First-principles data

Formula	Case	Method	Result
second transition state in the aqueous oxidation of the Si-H bond of Si(OSiH3)3-H (a cluster model of silicon's native oxide) by HOCl	3 further explicit waters, etchant at 1 mol/L, multistep oxidation; at this point: H-O forms, Si-H breaks and O-Cl breaks	ωB97M-V/SMD//B3LYP-D4	Wiberg bond index (WBI) for the Si-H bond to the departing group 0.55; IAO net charge q(Si) of the central atom 1.68 e; partial charge on the leaving hydrogen from intrinsic atomic orbital analysis -0.19 e
intermediate in the aqueous oxidation of the Si-H bond of SiH2F-H by peracetic acid	3 further explicit waters, etchant at 1 mol/L, multistep oxidation; at this point: adduct	ωB97M-V/SMD//B3LYP-D4	Wiberg bond index (WBI) for the Si-H bond to the departing group 0.88; IAO net charge q(Si) of the central atom 1.07 e; partial charge on the leaving hydrogen from intrinsic atomic orbital analysis -0.21 e; Wiberg bond order of the new Si–O bond 0.36
first transition state in the aqueous oxidation of the Si-H bond of SiH(SiH3)2-H (a cluster model of silicon) by H2O2 with NH3	3 further explicit waters, etchant at 1 mol/L, its parts already together, multistep oxidation; at this point: Si-O forms	ωB97M-V/SMD//B3LYP-D4	Wiberg bond index (WBI) for the Si-H bond to the departing group 0.94; IAO net charge q(Si) of the central atom 0.30 e; partial charge on the leaving hydrogen from intrinsic atomic orbital analysis -0.14 e; Wiberg bond index of the forming Si–O bond 0.19
the first transition state in the aqueous cleavage of the Si-H bond of Si(SiH3)2F-H (a cluster model of silicon) by water	3 further explicit waters, in pure water, associative path; at this point: Si-O forms and 2 H transfers	ωB97M-V/SMD//B3LYP-D4	Wiberg bond index (WBI) for the Si-H bond to the departing group 0.90; IAO net charge q(Si) of the central atom 0.73 e; partial charge on the leaving hydrogen from intrinsic atomic orbital analysis -0.17 e; Wiberg bond index of the forming Si–O bond 0.50